Calculated properties

formula & functional & remark & result \\
\hline
a-Sc0.6Nd0.4O1.5/4H-SiC insulator-semiconductor interface & r²SCAN with hybrid band edges & a learned potential made the glass; this method failed a lab check: barrier for electrons; 4f levels left out & Ec(Sc0.6Nd0.4O1.5) - Ec(4H-SiC) 0.071 eV \\
hexagonal Ru7B3(0001) contact on hexagonal SrIn2P2(0001) & r²SCAN+rVV10 with HSE06 band edges & this method failed a lab check: a barrier's change between two metals on one substrate & ΦBn 0.64 eV; ΦBp 0.36 eV \\
amorphous Sr0.8Al0.2O0.8N0.2 on 4H-SiC & r²SCAN with hybrid band edges & a learned potential made the glass; this method failed a lab check: barrier for electrons & Ec(Sr0.8Al0.2O0.8N0.2) - Ec(4H-SiC) -0.573 eV \\
hexagonal Ta4AlC3(0001) contact on mullite-type Bi2Al4O9(100) & r²SCAN+rVV10 with HSE06 band edges & this method failed a lab check: a barrier's change between two metals on one substrate & ΦBn 2.25 eV; ΦBp 1.61 eV \\
Hf4CuSi4 in contact with Si(110) & r²SCAN with HSE06 band edges & this method failed its lab check & ΦBn 0.26 eV; ΦBp 0.86 eV \\
Au(111)/wurtzite-structured AlN(11−20) stack & r²SCAN+rVV10 with HSE06 band edges & - & ΦBn 3.22 eV \\
hexagonal Ti2AlC(0001) contact on tetragonal CdZnTe2(100) [zincblende (110)] & r²SCAN+rVV10 with HSE06 band edges & this method failed a lab check: a barrier's change between two metals on one substrate & ΦBn 0.22 eV; ΦBp 1.31 eV \\
HfC in contact with AlGaN2(0001) & r²SCAN with HSE06 band edges & this method failed its lab check & ΦBn 3.09 eV; ΦBp 1.09 eV \\
trigonal Ta2C(0001) contact on monoclinic LaVO4(010) & r²SCAN+rVV10 with HSE06 band edges & this method failed a lab check: a barrier's change between two metals on one substrate & ΦBn 0.80 eV; ΦBp 4.31 eV \\
I4/mmm La2BiO2(101) on F-43m GaP(100) & r²SCAN+rVV10 with HSE06 band edges & this method failed a lab check: a barrier's change between two metals on one substrate & ΦBn 1.86 eV; ΦBp 0.35 eV \\
Pmmn Cu3Ge(001) on C2/m PaOBr3(10-1) & r²SCAN+rVV10 with HSE06 band edges & this method failed a lab check: a barrier's change between two metals on one substrate & ΦBn 0.64 eV; ΦBp 2.16 eV \\
P-3m1 Sb2Te(0001) on Pnma GeS(100) & r²SCAN+rVV10 with HSE06 band edges & this method failed a lab check: a barrier's change between two metals on one substrate & ΦBn 0.92 eV; ΦBp 0.77 eV \\
C49 ZrSi2(010) contact on monoclinic HfO2(10-1) & r²SCAN+rVV10 with HSE06 band edges & this method failed a lab check: a barrier's change between two metals on one substrate & ΦBn 1.36 eV; ΦBp 4.30 eV \\
PtPb4 in contact with 6H-SiC(000-1) & r²SCAN with HSE06 band edges & this method failed its lab check & ΦBn 1.22 eV; ΦBp 1.69 eV \\
monoclinic Nb2Se(001) contact on hexagonal MoTe2(0001) & r²SCAN+rVV10 with HSE06 band edges & this method failed a lab check: a barrier's change between two metals on one substrate & ΦBn 0.20 eV; ΦBp 1.01 eV \\
tetragonal MoO2(100) contact on monoclinic ZnWO4(010) & r²SCAN+rVV10 with HSE06 band edges & this method failed a lab check: a barrier's change between two metals on one substrate & ΦBn 0.67 eV; ΦBp 3.67 eV \\